{"formula": "KGeTe3", "sg": "P-1", "xc": "r²SCAN+rVV10", "heat of formation [eV/atom]": -0.47}
{"formula": "MnTe2S6", "sg": "C2/m", "case": "2D sheet, 1-layer slab", "xc": "r2SCAN meta-GGA", "remark": "doubtful: it includes the strain energy of another functional's geometry", "heat of formation [eV/atom]": -0.18}
{"formula": "CsPbIBr2", "sg": "Cmc21", "xc": "DFT-LDA", "heat of formation [eV/atom]": -1.48}
{"formula": "NiCu3Ag3Zn", "sg": "Amm2", "xc": "mBEEF", "remark": "doubtful: it includes the strain energy of another functional's geometry", "heat of formation [eV/atom]": 0.09}
{"formula": "Y3Ru2Zn", "sg": "P4/mmm", "xc": "BEEF-vdW", "remark": "doubtful: it includes the strain energy of another functional's geometry", "heat of formation [eV/atom]": -0.40}
{"formula": "YSbS3", "sg": "P21/m", "xc": "r²SCAN+SOC", "remark": "doubtful: it includes the strain energy of another functional's geometry", "heat of formation [eV/atom]": -1.34}
{"formula": "CdZn2Te3", "sg": "Imm2", "xc": "DFT (PBEsol)", "heat of formation [eV/atom]": -0.39}
{"formula": "ordered AgGaTe1.5Se0.5", "sg": "Fmm2", "xc": "AM05", "heat of formation [eV/atom]": -0.23}
{"formula": "BeCd2Hg2S5", "sg": "P1", "xc": "SevenNet-0 (machine-learned potential)", "heat of formation [eV/atom]": -0.48}
{"formula": "Ag5Al2", "sg": "I4/mmm", "xc": "DFT-LDA", "remark": "doubtful: it includes the strain energy of another functional's geometry", "heat of formation [eV/atom]": -0.08}
{"formula": "ordered Hf0.4Zr0.6S1.4Se0.6", "sg": "Cm", "xc": "rev-vdW-DF2", "remark": "doubtful: it includes the strain energy of another functional's geometry", "heat of formation [eV/atom]": -1.65}
{"formula": "Hf4CN", "sg": "I41md", "xc": "PET-MAD-S 1.6 (machine-learned potential)", "heat of formation [eV/atom]": -1.07}
{"formula": "Ta3VPd4", "sg": "I4mm", "xc": "rMS-RPBEl", "remark": "doubtful: it includes the strain energy of another functional's geometry", "heat of formation [eV/atom]": -0.33}
{"formula": "CdInAsS", "sg": "R3m", "xc": "DFT-LDA", "remark": "doubtful: it includes the strain energy of another functional's geometry", "heat of formation [eV/atom]": -0.41}
{"formula": "CuInSnSe4", "sg": "I-4", "xc": "PET-MAD-S 1.6+D3(BJ) (machine-learned potential)", "heat of formation [eV/atom]": -0.49}
{"formula": "CoI2O6", "sg": "P21", "xc": "r2SCAN meta-GGA", "heat of formation [eV/atom]": -0.58, "expt.": "CoI2O6 (phase not stated): formation enthalpy -520.2 kJ/mol (298.15 K)"}
{"formula": "Ba2Au5Ag5", "sg": "Pmmm", "xc": "HSE06 hybrid DFT", "heat of formation [eV/atom]": -0.35}
{"formula": "InAs", "sg": "P42/mnm", "xc": "HSE06 hybrid DFT", "heat of formation [eV/atom]": -0.30, "expt.": "InAs (F-43m): formation enthalpy -58.6 kJ/mol, or -0.304 eV/atom (298 K)"}
{"formula": "Hf3Ta3Zr2V", "sg": "R3", "xc": "PET-OMat-S (machine-learned potential)", "heat of formation [eV/atom]": 0.11}
{"formula": "HfTiZrS3Se3", "sg": "R3", "xc": "rev-vdW-DF2", "heat of formation [eV/atom]": -1.45}
{"formula": "KGa", "sg": "Pnma", "xc": "DFT (PBEsol)", "heat of formation [eV/atom]": -0.03}
{"formula": "HgIn4As4Se", "sg": "R3m", "xc": "AM05", "remark": "doubtful: it includes the strain energy of another functional's geometry", "heat of formation [eV/atom]": -0.26}
{"formula": "In5N2P2Sb", "sg": "I-4m2", "xc": "vdW-DF3-opt2", "remark": "doubtful: it includes the strain energy of another functional's geometry", "heat of formation [eV/atom]": 0.09}
{"formula": "MgY3Ir2RhZn2", "sg": "Amm2", "xc": "r²SCAN+SOC", "remark": "doubtful: it includes the strain energy of another functional's geometry", "heat of formation [eV/atom]": -0.72}
{"formula": "FePd3Cu", "sg": "Cmcm", "xc": "DFT-LDA", "remark": "doubtful: it includes the strain energy of another functional's geometry", "heat of formation [eV/atom]": -0.04}
{"formula": "LaY2Lu3N6", "sg": "C2/m", "xc": "r2SCAN meta-GGA", "heat of formation [eV/atom]": -1.89}
{"formula": "Rh5Zn", "sg": "P4/mmm", "xc": "SevenNet-0 (machine-learned potential)", "heat of formation [eV/atom]": -0.07}
{"formula": "ordered In0.4Ga0.6P", "sg": "C2", "xc": "HSE06 hybrid DFT", "remark": "doubtful: it includes the strain energy of another functional's geometry", "heat of formation [eV/atom]": -0.42}
{"formula": "HfZrIr6B", "sg": "F-43m", "xc": "LAK", "remark": "doubtful: it includes the strain energy of another functional's geometry", "heat of formation [eV/atom]": -0.93}
{"formula": "Ba2AgSbO6", "sg": "I4/m", "xc": "LAK", "heat of formation [eV/atom]": -2.01}
{"formula": "Ca4NiS6", "sg": "R-3c", "xc": "optPBE-vdW", "remark": "doubtful: it includes the strain energy of another functional's geometry", "heat of formation [eV/atom]": -1.68}
{"formula": "InGa2AsSb2", "sg": "Imm2", "xc": "rMS-RPBEl", "remark": "doubtful: it includes the strain energy of another functional's geometry", "heat of formation [eV/atom]": -0.17}